Calculated properties

| compound | space group | case | method | remark | result |
|---|---|---|---|---|---|
| Ta3ZrN4 | P-6m2 | - | r2SCAN | - | bulk resistivity at room temperature 28.8 uOhm cm |
| BaPb2Br5Cl | Cm | - | PBEsol+D3(BJ) | doubtful | hole conductivity effective mass (directional harmonic mean) 3.278 m₀ |
| GaB3Sb3As | Pmm2, #25 | - | PET-MAD-S 1.6 (machine-learned potential) | - | Debye temperature from elastic wave velocities 416.2 K |
| Cs2MgI2Cl2 | I4/mmm, #139 | -2.25% uniaxial strain along [100] | HSE06 | - | mean atomic volume 37.8 Å3/atom |
| inverse Heusler Mn2RuSn | F-43m, #216 | - | PET-OMat-S (machine-learned potential) | - | enthalpy of formation 0.02 eV atom⁻¹ |
| SrLaAg2Si2 | P-3m1, #164 | on the lattice of SrLaAg2Ge2 | HSE06 | - | computed band-gap energy 0.00 eV |
| CdZn3Se3Te | Pmm2, #25 | -1.2% uniaxial strain along [010] | HISS+SOC | - | computed minimum vertical band gap 1.906 eV; strain energy 0.839 meV per atom; σ (uniaxial, tension positive) -0.883 GPa |
| Y3Al2InN6 | C2/m | on the lattice of Y3Sc2InN6 | r2SCAN+D3(BJ)-ATM | without LO-TO splitting | maximum zone-center phonon frequency (no LO-TO splitting) 654 cm⁻¹ |
| Li3H2F | P-3m1, #164 | - | vdW-DF-cx | - | Hill-averaged shear modulus GH 46.59 GPa; VRH-averaged elastic modulus E 104.4 GPa; stiffness matrix element C11 110.0 GPa; stiffness matrix element C12 14.24 GPa; stiffness matrix element C13 11.58 GPa |
| W3MoS5Se3 | P3m1, #156 | +1.6% uniaxial strain along [11-20] | GFN1-xTB (tight binding) | doubtful: it relaxed to a cell whose proportions differ from the given one's by over 8%; without LO-TO splitting | maximum zone-center phonon frequency (no LO-TO splitting) 420 cm⁻¹ |
| VMoAs2 | P-3m1, #164 | - | r2SCAN | - | density of states N(E) averaged over approximately EF ± 0.2 eV 0.571 states/eV per atom; mean carrier speed at the Fermi energy 3.284 10⁵ m/s; Drude plasma energy ħω_p averaged over directions 3.608 eV; basal-plane Drude plasma energy ħω_p 3.408 eV; intraband plasma frequency ωp (E ∥ c) 3.978 eV; product of resistivity and electron mean free path, averaged over directions 14.21 10⁻¹⁶ Ω m² |
| Tl4BiSb3 | I4/mmm, #139 | - | r2SCAN+D3(BJ) | doubtful: it relaxed to a cell whose proportions differ from the given one's by over 8% | density of states N(E) averaged over approximately EF ± 0.2 eV 0.381 states/eV per atom |
| Ti2TaRh | P4/mmm, #123 | - | HSE06 | - | computed band-gap energy 0.00 eV |
| Lu2B | Fm-3m, #225 | - | PBEsol | - | incompressibility 82 GPa |
| Y2Ti3MnAl4C2 | Fmmm, #69 | - | AM05 | not the ground state | net magnetic moment μ 0.15 μB per atom |
| Na2Bi2O2SSe | P4mm, #99 | +0.75% uniaxial strain along [001] | r2SCAN | - | lowest q = 0 optical phonon frequency ν_opt (minus sign if imaginary) -40.19 cm⁻¹; one-third of the trace of the high-frequency dielectric tensor 7.193; orientationally averaged refractive index in the long-wavelength limit 2.682 |
| RbTaAs2 | I-42d, #122 | on the lattice of KTaAs2 | PBEsol | without LO-TO splitting | maximum zone-center phonon frequency (no LO-TO splitting) 307 cm⁻¹ |
| MgCdTe2 | P-4m2 | - | PET-OMAD-S+D3(BJ) (machine-learned potential) | - | mean atomic volume 32.5 Å3/atom |
| HfGe | P63/mmc | started as wurtzite | MS2 | - | mean atomic volume 24.0 Å3/atom |
| Sc2RuIr | P4/mmm | - | r2SCAN | - | enthalpy of formation -0.90 eV atom⁻¹ |
| CsScTe2 | R-3m, #166 | - | LDA | without LO-TO splitting | maximum zone-center phonon frequency (no LO-TO splitting) 238 cm⁻¹ |
| ScHfZnGa | P4mm, #99 | - | PBEsol | doubtful | basal-plane Drude plasma energy ħω_p 2.277 eV |
| V6B3C | Amm2, #38 | on the lattice of Mo6B3C | r2SCAN | - | density of states N(E) averaged over approximately EF ± 0.2 eV 0.352 states/eV per atom |
| Li3TaSe2Te2 | Cmm2 | +1.5% uniaxial strain along [010] | DD-r2SCANH | - | computed minimum vertical band gap 4.098 eV |
| Mg2CdZnTe4 | P-4m2, #115 | - | PET-OMat-S+D3(BJ) (machine-learned potential) | - | stiffness matrix element C44 18.23 GPa; Hill-averaged Poisson ratio 0.347; polycrystalline P-wave velocity 3.477 km s⁻¹; polycrystalline transverse sound velocity 1.684 km s⁻¹; Debye temperature from elastic wave velocities 177.1 K |
| LiPbSb | F-43m, #216 | - | PET-MAD-S 1.6 (machine-learned potential) | - | lowest q = 0 optical phonon frequency ν_opt (minus sign if imaginary) 97.33 cm⁻¹ |
| ZrIr5P | P4/mmm, #123 | - | r2SCAN+SOC | - | mean atomic volume 15.0 Å3/atom |
| palladium diselenide | Pnnm, #58 | - | r2SCAN | - | density of states N(E) averaged over approximately EF ± 0.2 eV 0.531 states/eV per atom; Drude plasma energy ħω_p averaged over directions 4.478 eV; product of resistivity and electron mean free path, averaged over directions 13.99 10⁻¹⁶ Ω m² |
| RbCaH2F | P4/mmm, #123 | +1.6% uniaxial strain along [100] | HSE06 | - | computed band-gap energy 4.25 eV |
| Cu8PdPt | P4/m, #83 | - | r2SCAN+SOC | - | enthalpy of formation -0.08 eV atom⁻¹ |
| RbCrS2 | R3m | +1% biaxial strain in the (10-10) plane | SevenNet-l3i5 (machine-learned potential) | - | lowest q = 0 optical phonon frequency ν_opt (minus sign if imaginary) 72.41 cm⁻¹ |
| SrRu2GeP | I4mm, #107 | - | HSE06 | - | lowest q = 0 optical phonon frequency ν_opt (minus sign if imaginary) 122.5 cm⁻¹ |